DFT results

PBEsol predicts that the (101) face of YB2C2 [P4/mbm] (5.8 Å film) has a surface formation energy of 2.15 J/m^2.
PBE+D3(BJ) gives an atomically thin sheet of NbSnS4 [P2/m] (2 layers) a mean nearest-neighbour (NN) spacing of 2.475 Å, a vertical height h between the lowest and highest atoms of 8.616 Å and an average interlayer spacing of 5.648 Å.
PBEsol gives ordered MgAl0.75In0.25 [R-3m] a DOS within ~0.4 eV of EF of 0.415 states/eV per atom, an ω_max(Γ) of the simulation cell of 287.4 1/cm and an E_mix (ref. MgAl and MgIn, both R-3m) of 17.83 meV/atom.
revPBE gives the (001) face of silicon(IV) sulfide (SiS2) [Pa-3] (11.4 Å film) (remark: doubtful: the cells may differ in a second way, such as a distortion that only some of them made, so their differences needn't come from the stated change) a surface formation energy of -1.70 J/m^2.
r2SCAN gives TaNbP2 [P1] a unit-cell parameter a of 3.326 Å, a b of 6.182 Å and a lattice parameter c of 6.665 Å.
r2SCAN predicts that a neutral vacant Te site (site 2 of 2) in ordered ZnSe0.5Te0.5 [P3m1] (32-atom cell, from the pure elements) (remark: doubtful: it includes the strain energy of another functional's geometry) has an E_form of 3.34 eV.
PET-MAD-S 1.6 (machine-learned potential) gives AgAuCu2Al8 [C222] an atomic volume of 15.9 Å3/atom.
LDA predicts that the (11-20) face of ordered Sc0.5Ga0.5N [P3m1] (10.1 Å film) has a conduction band minimum below the vacuum level of 2.76 eV.
PBEsol gives a neutral N interstitial in Lu3InN4 [C2/m] (32-atom cell) a maximum host-atom displacement of 0.501 Å.
LDA predicts that the (100) face of ScCo2Si2 [I4/mmm] (5.6 Å film) has a vacuum work function of 4.70 eV.
r2SCAN predicts that neutral antisite Ta on the Nb sublattice in TaNbC [P3m1] (27-atom cell) has an average outward relaxation of the first-neighbor shell around the defect of -0.009 Å and a maximum host-atom displacement of 0.009 Å.
WC gives a neutral vacant Ge site in GeTi3O8 [C2/m] (48-atom cell, from the pure elements) (remark: doubtful: it includes the strain energy of another functional's geometry) an E_form of 10.35 eV.
r2SCAN+D3(BJ)-ATM predicts that a Te-for-As substitution in In3NPAs [P3m1] (1 in 9) has a DOS within ~0.4 eV of EF of 0.073 states/eV per atom.
PBE predicts that the (110) face of BNbO4 [I4_1/amd] (8.9 Å film) has a mean nearest-neighbour (NN) spacing of 1.577 Å, a film thickness measured between the outermost atomic centers of 8.429 Å and a closest atom–atom distance of 1.463 Å.
vdW-DF2 predicts that neutral antisite Zn on the S sublattice (site 4 of 6) in CdZn3S3Se [Cm] (32-atom cell) has a computed width of the largest electronic gap close to EF of 0.260 eV and a computed E_LUMO − E_HOMO of 0.000 eV.
PBEsol predicts that WC-type niobium(III) nitride (remark: doubtful: it includes the strain energy of another functional's geometry) has a formation energy per atom of -1.56 eV/atom. As measured, NbN (hexagonal) has a formation enthalpy of -1.23 eV/atom.
PBEsol predicts that monoclinic InGaO3 has a formation energy per atom of -1.82 eV/atom.
PBEsol gives the (010) face of ordered Hf0.5Ti0.5O2 [P2_12_12] (10.1 Å film) a conduction band minimum below the vacuum level of 3.93 eV.
r2SCAN+D3(BJ) gives a Cl-for-Te substitution in 1T-zirconium(IV) telluride [P-3m1] (1 in 18) a unit-cell parameter a of 3.964 Å, a lattice parameter c of 6.744 Å, a mean distance between the dopant and its 3 nearest neighbours of 2.731 Å and a lattice volume change on a per-atom basis of -0.653 %.
PBEsol+D3 predicts that the (100) face of lanthanum aluminum oxide (LaAlO3) [I4/mcm] (10.8 Å film) has a VBM depth below vacuum of 6.16 eV.
SevenNet-0 (machine-learned potential) gives a neutral C interstitial defect in aluminium (Al) (27-atom cell, from the pure elements) an E_form of 1.20 eV.
rev-vdW-DF2 gives a Nb-for-W substitution (next to 6 O) in WOSe [P-6m2] (12.5% Nb) a unit-cell parameter a of 3.041 Å, a lattice parameter c of 11.72 Å, a mean distance between the dopant and its 6 nearest neighbours of 2.161 Å and a lattice volume change on a per-atom basis of -0.469 %.
PBEsol gives pyrite palladium diselenide a DOS within ~0.4 eV of EF of 0.566 states/eV per atom.
PBEsol gives As substituting for Ge (next to 2 Si and 2 Sn) in SnSi3Ge4 [Pmm2] (1 in 16) a computed E_LUMO − E_HOMO of 0.000 eV.